Computed values

Compound, Space group, Case, Functional, Remark, Calculated energy band gap [eV], experimental value
rock-salt CaSe, Fm-3m, +0.5% uniaxial strain along [111], DFT (PBEsol), -, 1.9, "unstrained CaSe (NaCl structure, Fm-3m): band gap = 3.85 eV (2 K, indirect, X-Gamma)"
platinum trifluoride, R-3c, -, HSE12s, doubtful: it relaxed to a cell whose proportions differ from the given one's by over 8%, 0.0, -